Formula; Case; Theory; Remark; Result
phosphorus replacing one host atom in the outermost plane of the tungsten (100) surface; -; r2SCAN+rVV10 on rescaled rev-vdW-DF2 geometries; "the same calculation in rev-vdW-DF2 missed its lab check on pure metals; metastable, as the impurity lies lower away from the site"; "substitution energy (P taken from gaseous PH3 minus 3/2 H2, W returned to solid W) -2.22 eV; segregation energy (from the like site 4.6 Å deep, negative if this site is favored) -4.04 eV"
Al(111) surface carrying 10.9 adsorbed oxygen atoms per nm², with no termination before adsorption; reaction O(g) → O(surface), periodic surface cell, 0.83 nm² in area; RPBE//r2SCAN+rVV10; r2SCAN+rVV10 missed its lab check; mean reaction energy (from zero up to this coverage) -7.08 eV
gas-phase reaction Ti(NMe2)3(OEt) → TiH(NMe2)3 + MeCHO; -; transition-state theory on r2SCAN-D4//PBE0-D3(BJ); "not checked against measurements; the saddle lies below the separated products"; "log10 of the high-pressure rate constant in s⁻¹ (200 °C) -11.9; log10 of the high-pressure rate constant in s⁻¹ (300 °C) -7.5; log10 of the high-pressure rate constant in s⁻¹ (400 °C) -4.4"
amorphous InGaZnO4 with a low mass density of 4.75 g cm⁻³; "In atom (neighbours O at 2.12, 2.17, 2.21, 2.28 and 2.39 Å; H at 1.95 Å; nearest metal Ga at 3.07 Å; 1.95 Å from the defect) at an O vacancy holding two H (charge +1; as two H on metals; the missing O was bonded to 1 In and 3 Zn; nearest metals Zn at 1.8 Å, In at 2.0 Å, Zn at 2.1 Å, Zn at 3.0 Å and Zn at 3.1 Å)"; r2SCAN meta-GGA; "a learned potential made the glass; the structure isn't a minimum in HSE06; this form is never the stable one in HSE06"; "net s spin on the atom (in its PAW sphere) 0.007 electrons; net p spin on the atom (in its PAW sphere) 0.010 electrons; net d spin on the atom (in its PAW sphere) 0.004 electrons"